When gaseous Fe(dmbd) (name: (2,3-dimethylbutadiene)iron) is calculated with CCSD(T)//ωB97X-D3(BJ) (remark: not checked against measurements), the vertical ionisation energy (VIE) is 6.61 eV, the adiabatic ionisation energy is 6.23 eV and the vertical EA is 0.46 eV.
We ran RPBE on r²SCAN geometries on solute Be atoms in Ta (P4_2/mnm) (remark: the same calculation in r2SCAN missed its lab check) and found that its activation energy for interstitial diffusion at equilibrium, referenced to the most stable site is 1.76 eV.